DFT results

| crystal | case | theory | remark | average distance from Cd to its nearest neighbors [Å] | off-centre displacement of cadmium [Å] | mean NN distance dNN of the replaced atom (undoped host) [Å] |
|---|---|---|---|---|---|---|
| InSb (F-43m) with Cd replacing 1.56% of the In atoms (2.3×10²⁰ cm⁻³) | neutral dopant in a periodic supercell, lattice parameters fixed at undoped r2SCAN+rVV10 values, -43m site symmetry | r2SCAN | not checked against measurements | 2.788 | 0.00 | 2.824 |